Computed values

fragmentation of an isolated FeH(CO)2 molecule into FeH(CO)⁻ and CO upon electron attachment by PBE0-D3(BJ)//ωB97X-D3(BJ) (remark: not checked against measurements; a ground state's spin is unsure) -> thermochemical threshold energy at 0 K -0.02 eV
the gas-phase dissociative ionization e⁻ + Ga(CH2tBu)Cl2 → Ga(CH2tBu)Cl + Cl⁺ + 2 e⁻ by PBE0-D3(BJ)//ωB97X-D3(BJ) (remark: not checked against measurements) -> thermochemical threshold energy at 0 K 17.27 eV
dissociative electron ionisation of an isolated SiCl3(OSiH3) molecule into SiCl3⁺, neutral SiH3O and 2 outgoing electrons by r2SCAN-D4//ωB97X-D3(BJ) (remark: not checked against measurements) -> thermochemical threshold energy at 0 K 13.41 eV
gas-phase dissociative electron attachment e⁻ + GeH2(tBu) → GeH(tBu)⁻ + H by ωB97M-V//ωB97X-D3(BJ) (remark: not checked against measurements) -> thermochemical threshold energy at 0 K 1.45 eV